{"compound": "Fe2Mn", "space_group": "P-3m1", "method": "LDA", "atomic volume [Å³/atom]": 9.8}